Calculated properties

When OsRbF$_{6}$ in No. 166 is calculated with r2SCAN meta-GGA, the density is 4.969 g/cm³, the mean distance to the nearest neighbour is 2.028 Å, the lattice constant a is 7.713 Å, the lattice constant c is 7.583 Å and the mean distance from the Os site to its 6 nearest neighbours is 1.900 Å.

When VPd3 in Pm-3m (spins up-up-down-down) is calculated with DFT (PBEsol), the mean distance to the nearest neighbour is 2.713 Å.

We ran HSE06 hybrid DFT on Ni$_{2}$CaSb$_{2}$ in No. 139 (remark: doubtful: it includes the strain energy of another functional's geometry) and found that its energy of formation is -0.57 eV/atom.

When BiBaSe$_{3}$ in No. 2 is calculated with MACE-MPA-0 (machine-learned potential) (remark: without LO-TO splitting), the top optical phonon is 168 cm-1.

We ran GW (G₀W₀@r2SCAN) on CdIn4Se7 in C2/c (on the lattice of CdGa4Se7) and found that its calculated band gap is 1.34 eV.

When wolframite InTaO4 in P2/c (+2% biaxial strain in the (010) plane) is calculated with HSE06 hybrid DFT, the onset of strong absorption (10 per μm) is 5.538 eV, the reflectance at 589 nm is 12.35 %, the refractive index at 589 nm is 2.084, the extinction coefficient at 589 nm is 0.000, the refractive index at 193 nm is 3.060 and the extinction coefficient at 193 nm is 0.959.

When Sn$_{2}$InAuNi$_{8}$ in No. 156 is calculated with MACE-MPA-0 (machine-learned potential), the volume is 13.8 Å³/atom.

We ran DFT (PBEsol) on Cu$_{2}$Pt$_{6}$Ca$_{3}$Ba in No. 160 and found that its volume is 18.3 Å³/atom.

We ran r2SCAN meta-GGA on CuBa$_{2}$O$_{3}$ in No. 71 (under uniaxial strain of -1.2% in the [010] direction) and found that its volume is 16.9 Å³/atom.

We ran SCAN on ordered Ta$_{1.75}$Nb$_{0.25}$C in No. 6 and found that its density of states within about 0.4 eV of the Fermi level is 0.244 states/eV per atom.

When CO$_{2}$ in No. 136 (initial structure: P42/mnm) is calculated with rVV10, the energy of formation is -1.44 eV/atom.

When Pt$_{4}$WMoSi$_{6}$ in No. 6 (under biaxial strain of -3% in the (001) plane) is calculated with optB88-vdW, the density of states within about 0.4 eV of the Fermi level is 0.226 states/eV per atom.